First-principles data

Task: estimate the HSE06 result for interstitial H near the interface of amorphous Al2O3 on β-Ga2O3(-201) (depth of 5.3 Å in amorphous Al2O3 from interface 1, 1 O neighbor(s) in charge state +1, 2 Al neighbor(s) in charge state -1) (remark: one site in one model; this method missed its lab check).
Answer: Fermi contact coupling of 1H at the atom carrying the most spin, charge state 0 1273.4 MHz

Task: estimate the transition-state theory on ωB97M-V//r2SCAN+rVV10 with a CCSD(T) cluster correction result for the reaction SiH2Cl* + H* → SiH2* + HCl(g) (elimination from an adsorbed fragment; the group's Cl leaves with the other site's H, and its Si atom bonds to that site) at the two atoms of one dimer (Si-SiH2Cl and Si-H) on 2×1-reconstructed Si(001), otherwise H-terminated (periodic surface cell, 2.36 nm²) (remark: not checked against measurements).
Answer: log10 of the rate coefficient in s⁻¹ for crossing the barrier from the path's starting point at 400 °C -8.9, log10 of the rate coefficient in s⁻¹ for crossing the barrier from the path's starting point at 600 °C -3.9, log10 of the rate coefficient in s⁻¹ for crossing the barrier from the path's starting point at 800 °C -0.7 and log10 of the rate coefficient in s⁻¹ for crossing the barrier from the path's starting point at 1000 °C 1.5